We ran r²SCAN+rVV10 on triclinic C$_{27}$H$_{20}$Br$_{2}$O$_{3}$ (space group P1) and found that its 24 component of the elastic stiffness tensor in Voigt notation is 2.0 GPa, its 25 component of the elastic stiffness tensor in Voigt notation is 2.1 GPa, its 26 component of the elastic stiffness tensor in Voigt notation is 3.5 GPa, its 34 component of the elastic stiffness tensor in Voigt notation is -2.4 GPa, its 35 component of the elastic stiffness tensor in Voigt notation is 0.3 GPa and its 36 component of the elastic stiffness tensor in Voigt notation is -0.2 GPa.
We ran r2SCAN meta-GGA on orthorhombic Mg$_{6}$AgIn$_{5}$ (space group Cmmm) and found that its 44 component of the elastic stiffness tensor in Voigt notation is 13.5 GPa, its 55 component of the elastic stiffness tensor in Voigt notation is 13.7 GPa and its 66 component of the elastic stiffness tensor in Voigt notation is 21.8 GPa.